We ran HSE06//r²SCAN+rVV10 on the removal of one surface atom as SiCl2(g) on Si(110) with a full top-site H termination (one H per top Si atom) after adsorbing 4.8 HCl per nm² (cell area 1.25 nm²) (remark: not checked against measurements; a rebuilt layer, which a real surface needn't reach; an upper bound) and found that its removal energy of the most easily removed site found, with surface species providing any ligands is 1.33 eV.

We ran rev-vdW-DF2//r²SCAN+rVV10 on the removal of one surface atom as AlCl3(g) on bare Al(111) following chlorine adsorption, 4.8 × 10¹⁴ cm⁻² Cl added (cell area 0.83 nm²) (remark: not checked against measurements; a rebuilt layer, which a real surface needn't reach; an upper bound) and found that its removal energy of the most easily removed site found, with surface species providing any ligands is 1.26 eV.

We ran HSE06//r²SCAN+rVV10 on the removal of one surface atom as GeCl(g) on Si0.5Ge0.5(100)-(2×1), with one H on each dimer atom, after replacing 6.5 H per nm² by Cl (cell area 1.23 nm²) (remark: not checked against measurements; an upper bound; one random arrangement of the alloy) and found that its removal energy of the most easily removed site found, with surface species providing any ligands is 4.81 eV.